DFT results

Calculations on the reaction HCl(g) → HCl(surface, split or whole) on initially bare HfO2(-111) (monoclinic phase) + 6.9 HCl/nm² adsorbed (in-plane supercell area: 1.31 nm2) with rev-vdW-DF2//r2SCAN+rVV10 (remark: not checked against measurements; a rebuilt layer, which a real surface needn't reach) yield a coverage-averaged reaction energy, 0 → this coverage of -1.30 eV and a mean energy of reaction for raising the coverage from 5.3 per nm² to this value of -0.68 eV.
With harmonic transition-state theory on rev-vdW-DF2, we obtain for the reaction CH3C(CH3)O* + O* → CH3C(CH2)O* + OH* on Ru(0001) (remark: this method missed its lab check on barriers; the barrier may be too low, as DFT didn't follow the whole path) a log10 of the forward rate constant in site⁻¹ s⁻¹ at 200 °C and unit coverages of 4.0, a log10 of the forward rate constant in site⁻¹ s⁻¹ at 300 °C and unit coverages of 5.7, a log10 of the forward rate constant in site⁻¹ s⁻¹ at 400 °C and unit coverages of 6.9 and a log10 of the reverse rate constant in s⁻¹ at 300 °C, per site at unit coverages of 6.3.
Calculations on the reaction O-H* + Ru(tmm)(CO)3 → O-Ru(CO)3(tmm·H)* (Ru(tmm)(CO)3 = tricarbonyl(trimethylenemethane)ruthenium) at a full inhibitor layer of tris(dimethylamino)(methyl)silane (bound by SiMe(NMe2)3 + H* → SiC5H15N2* + C2H7N; 0.7 per nm²) on methylated a-SiO2 slab modeling SiOCH, bearing 2.8 Si-CH3 groups and 1.4 OH groups per nm² (1.45 nm² supercell, gas pressure 10 Pa) with transition-state theory on HSE06-D3(BJ)//r2SCAN+rVV10 (remark: not checked against measurements; one patch of a glass that a learned potential made; the product can fall back, so it assumes a further step that takes 1 s; the slab may have a lower form; with estimated vibrations) yield a base-10 logarithm of the per-site net rate in s⁻¹ at 150 °C, assuming no competing reactions of -18.8, a base-10 logarithm of the per-site net rate in s⁻¹ at 250 °C, assuming no competing reactions of -17.9 and a base-10 logarithm of the per-site net rate in s⁻¹ at 350 °C, assuming no competing reactions of -17.2.
With LAK on r2SCAN geometries, we obtain for a Zn atom (bonded to 5 O; 3.07 Å from the defect) at an O vacancy holding one H (charge -1; as H on metal; the missing O was bonded to 2 In, 1 Ga and 1 Zn; nearest metals Zn at 1.8 Å, In at 1.8 Å, Ga at 1.9 Å, In at 2.7 Å and Ga at 3.3 Å) in a-InGaZnO4 model prepared by cooling at 270 K/ps (remark: such values missed their lab check; a learned potential made the glass; it may ionize in a larger cell; metals trap two of the electrons, and in HSE06 such forms are almost never as stable as charge +1; includes a lasting rearrangement of the glass) a zinc-67 quadrupolar coupling C_Q of 11.2 MHz.
Calculations on the reaction Mo((CH3)3CN)* + O* → Mo(CH3C(CH2)(CH3)N)* + OH* on Mo(321) with rev-vdW-DF2 yield a breaking C-H bond distance at the TS of 1.48 Å, a H-O bond length in the transition state (forming bond) of 1.26 Å, an abs(ν_imag) at the TS, rigid slab of 1445 cm⁻¹, a net Bader charge of the adsorbate at the transition state of -1.72 e and a zero-point energy correction to the forward activation energy of -0.17 eV.
Calculations on one V atom on free-standing monolayer 1T-ZrS2 with one S vacancy in the upper face (where it lands from above) with r2SCAN+rVV10 yield a Bader charge of V of 0.72 e, a shortest V-S distance of 2.35 Å and a shortest V-Zr distance of 3.08 Å.
Calculations on Cu substituting for Si in zinc-blende SiGe (an ordered alloy, charge -2, spin 1/2, about Cs symmetry, nucleus: Ge with 1 Cu at 2.36 Å and 3 Si at 2.38 to 2.41 Å, with the most spin) with HSE06 (remark: the isotropic part lacks core polarization) yield a smallest-magnitude principal value of the ⁷³Ge hyperfine tensor of -88.3 MHz, a principal HFCC A(⁷³Ge), intermediate in magnitude of -89.0 MHz and a germanium-73 hyperfine interaction along the principal axis of strongest coupling of -122 MHz.
Calculations on the reaction Si-H* + Mo(C6H6)2 → Si-Mo(C6H6)(C6H6·H)* on Si(100)-(2×1), with one H on each dimer atom (1.18 nm² cell) with rev-vdW-DF2//r2SCAN+rVV10 (remark: not checked against measurements; a structure isn't fully relaxed) yield an adsorbed-product state energy with respect to the isolated reactants of -0.34 eV.
With r2SCAN-D4//ωB97X-D3(BJ), we obtain for InH⁻ formation from gaseous InH(NH3) by electron-induced dipolar dissociation with loss of NH3⁺ (remark: not checked against measurements) a 0 K thermochemical threshold energy of 9.90 eV.
With r²SCAN, we obtain for a free-standing 0.78 nm thick (001) film of MoSi2 [I4/mmm] (6 atomic layers, both faces Si-terminated and cut 1.29 Å above the next Mo layer, with 9.7 H atoms/nm² adsorbed in an ordered layer on the top face, 300 K, current along [010]) (remark: not checked against measurements) a conductance per unit width in the ballistic limit (Fermi energy shifted by -0.2 eV) of 5.20 G₀/nm, a conductance per unit width in the ballistic limit (Fermi energy shifted by -0.1 eV) of 5.07 G₀/nm, a conductance per unit width in the ballistic limit (Fermi energy shifted by +0.1 eV) of 6.26 G₀/nm and a conductance per unit width in the ballistic limit (Fermi energy shifted by +0.2 eV) of 6.19 G₀/nm.
Calculations on the surface reaction NH_ad → H_ad + N_ad on Rh(111) in the presence of 13.9 preadsorbed F per nm² (periodic surface cell of 1.01 square nanometres) with harmonic transition-state theory on r2SCAN+rVV10//rev-vdW-DF2 (remark: the same calculation in rev-vdW-DF2 missed its lab check on clean surfaces' barriers; the slab's lower magnetic state isn't used) yield a lg(k_fwd/s⁻¹) at 200 °C of -6.7, a lg(k_fwd/s⁻¹) at 300 °C of -3.2 and a lg(k_fwd/s⁻¹) at 400 °C of -0.7.